Simulation summary

Calculations on Rb2MoI2Br4 (C2/m, monoclinic) with r2SCAN+U+rVV10 shifted to the HSE06 gap yield an index of refraction for 589 nm light polarized perpendicular to the bc-plane of 2.20, a real part of the refractive index for E ∥ c at 589 nm of 2.55 and a refractive index along the b axis at 589 nm of 2.76.

Calculations on SrCaCoO4 (P-1, triclinic) with r2SCAN+U shifted to the HSE06 gap yield an index of refraction at 13° to the b-axis for a wavelength of 589 nm of 1.99, a 589 nm refractive index for polarization 18° off the c-axis of 2.07 and a principal refractive index at 589 nm (35° from a) of 2.12.